Computed values

r²SCAN+rVV10 run on CF3 on bare alpha-Al2O3(0001), coverage 0.73 per nm², intact finished: shortest bond length between an F atom of the adsorbate and an Al atom of the surface = 2.05 Å, maximum adsorption-induced C–F bond length change = 0.065 Å